{"formula": "C", "sg": "R-3m", "case": "two-dimensional (2D) nanosheet, 2 monolayers", "xc": "rev-vdW-DF2", "average distance from each atom to its closest neighbor [Å]": 1.423, "z_max − z_min of the atomic positions [Å]": 3.565, "average layer-to-layer distance [Å]": 3.565}
{"formula": "Mo6C5", "sg": "C2/m", "case": "(1 1 0) slab, slab thickness = 4.4 Å", "xc": "PBEsol", "average distance from each atom to its closest neighbor [Å]": 2.015, "distance between the top and bottom atomic planes of the slab [Å]": 3.161, "closest atom–atom distance [Å]": 1.956}
{"formula": "GeSb2SeTe3", "sg": "R3m", "case": "sheet, 2 layers", "xc": "rVV10", "average distance from each atom to its closest neighbor [Å]": 2.971, "z_max − z_min of the atomic positions [Å]": 25.10, "average layer-to-layer distance [Å]": 13.91}
{"formula": "ε-FeSi", "case": "(0 0 1) slab, slab thickness = 4.4 Å", "xc": "PBEsol", "remark": "doubtful", "average distance from each atom to its closest neighbor [Å]": 2.295, "distance between the top and bottom atomic planes of the slab [Å]": 2.911, "closest atom–atom distance [Å]": 2.280}
{"formula": "PbZnSSe", "sg": "P63mc", "case": "(10-10) slab, slab thickness = 6.8 Å", "xc": "r2SCAN", "average distance from each atom to its closest neighbor [Å]": 2.494, "distance between the top and bottom atomic planes of the slab [Å]": 8.145, "closest atom–atom distance [Å]": 2.285}
{"formula": "Ni2TlS2", "case": "thin (101)-oriented layer, ≈7 Å thick, S → O substitution at the outermost S sites", "xc": "PBEsol", "average distance from each atom to its closest neighbor [Å]": 2.122, "z_max − z_min of the atomic positions [Å]": 5.693, "nearest-neighbour separation between a substitutional atom and the host film [Å]": 1.874}
{"formula": "ZrAs2", "sg": "Pnma", "case": "(0 0 1) slab, slab thickness = 18.2 Å", "xc": "PBE", "average distance from each atom to its closest neighbor [Å]": 2.696, "distance between the top and bottom atomic planes of the slab [Å]": 16.94, "closest atom–atom distance [Å]": 2.592}
{"formula": "ordered TiSe0.5S0.5", "sg": "Imm2", "case": "(1 0 0) slab, slab thickness = 10.0 Å", "xc": "PBE", "average distance from each atom to its closest neighbor [Å]": 2.487, "distance between the top and bottom atomic planes of the slab [Å]": 9.118, "closest atom–atom distance [Å]": 2.411}
{"formula": "rocksalt PbTe", "case": "(0 0 1) slab, slab thickness = 19.3 Å", "xc": "PBEsol", "average distance from each atom to its closest neighbor [Å]": 3.089, "distance between the top and bottom atomic planes of the slab [Å]": 16.14, "closest atom–atom distance [Å]": 3.038}
{"formula": "AlInO3", "sg": "R3c", "case": "(11-20) slab, slab thickness = 7.8 Å", "xc": "PBE", "average distance from each atom to its closest neighbor [Å]": 1.914, "distance between the top and bottom atomic planes of the slab [Å]": 7.105, "closest atom–atom distance [Å]": 1.811}
{"formula": "14H-CdI2", "case": "two-dimensional (2D) nanosheet, 1L", "xc": "PBE+D3(BJ)", "average distance from each atom to its closest neighbor [Å]": 3.006, "z_max − z_min of the atomic positions [Å]": 3.484, "a [Å]": 4.242}
{"formula": "BiGaO3", "sg": "R3c", "case": "(11-20) slab, slab thickness = 5.5 Å", "xc": "PBEsol", "average distance from each atom to its closest neighbor [Å]": 1.944, "distance between the top and bottom atomic planes of the slab [Å]": 4.491, "closest atom–atom distance [Å]": 1.798}
{"formula": "TiTaSi4", "sg": "F222", "case": "(1 1 0) slab, slab thickness = 4.2 Å", "xc": "PBE", "average distance from each atom to its closest neighbor [Å]": 2.514, "distance between the top and bottom atomic planes of the slab [Å]": 2.342, "closest atom–atom distance [Å]": 2.482}
{"formula": "TaWMo", "sg": "Fmm2", "case": "(100) surface, 7.9 Å film", "xc": "PBEsol", "average distance from each atom to its closest neighbor [Å]": 2.606, "distance between the top and bottom atomic planes of the slab [Å]": 6.344, "closest atom–atom distance [Å]": 2.534}
{"formula": "stishovite (SiO2)", "sg": "P42/mnm", "case": "(001) surface, 8.1 Å film", "xc": "PBEsol", "average distance from each atom to its closest neighbor [Å]": 1.697, "distance between the top and bottom atomic planes of the slab [Å]": 6.973, "closest atom–atom distance [Å]": 1.664}
{"formula": "MnP-type PtSi", "case": "(0 1 0) slab, slab thickness = 5.4 Å", "xc": "PBE", "average distance from each atom to its closest neighbor [Å]": 2.396, "distance between the top and bottom atomic planes of the slab [Å]": 3.495, "closest atom–atom distance [Å]": 2.383}
{"formula": "rutile SnO2", "case": "(1 1 0) slab, slab thickness = 10.1 Å", "xc": "PBEsol", "average distance from each atom to its closest neighbor [Å]": 2.028, "distance between the top and bottom atomic planes of the slab [Å]": 9.394, "closest atom–atom distance [Å]": 1.994}
{"formula": "IrCoAl2", "case": "(110) film, about 8 Å thick, with Ti for the outermost Al", "xc": "PBEsol", "average distance from each atom to its closest neighbor [Å]": 2.497, "z_max − z_min of the atomic positions [Å]": 6.533, "nearest-neighbour separation between a substitutional atom and the host film [Å]": 2.537}
{"formula": "elpasolite-type Cs2AgInF6", "case": "(1 1 0) slab, slab thickness = 9.6 Å", "xc": "PBEsol", "average distance from each atom to its closest neighbor [Å]": 2.296, "distance between the top and bottom atomic planes of the slab [Å]": 8.969, "closest atom–atom distance [Å]": 2.018}
{"formula": "thortveitite-type Cd2V2O7", "case": "(1 1 0) slab, slab thickness = 5.4 Å", "xc": "PBEsol", "average distance from each atom to its closest neighbor [Å]": 1.796, "distance between the top and bottom atomic planes of the slab [Å]": 4.358, "closest atom–atom distance [Å]": 1.697}
{"formula": "CuPt-type In0.5Ga0.5As", "case": "(11-20) slab, slab thickness = 6.3 Å", "xc": "PBE", "average distance from each atom to its closest neighbor [Å]": 2.526, "distance between the top and bottom atomic planes of the slab [Å]": 4.871, "closest atom–atom distance [Å]": 2.460}
{"formula": "Ag3In", "sg": "P-3m1", "case": "(10-10) surface, 5.2 Å film", "xc": "r2SCAN", "average distance from each atom to its closest neighbor [Å]": 2.820, "distance between the top and bottom atomic planes of the slab [Å]": 3.476, "closest atom–atom distance [Å]": 2.816}
{"formula": "NbSiC2", "sg": "R3m", "case": "(11-20) slab, slab thickness = 8.0 Å", "xc": "r2SCAN", "average distance from each atom to its closest neighbor [Å]": 1.902, "distance between the top and bottom atomic planes of the slab [Å]": 6.505, "closest atom–atom distance [Å]": 1.804}
{"formula": "Nb2W3S5Se5", "sg": "Cm", "case": "two-dimensional (2D) nanosheet, 1L", "xc": "PBE+D3(BJ)", "average distance from each atom to its closest neighbor [Å]": 2.467, "z_max − z_min of the atomic positions [Å]": 3.574, "a [Å]": 3.284, "b lattice parameter [Å]": 28.38}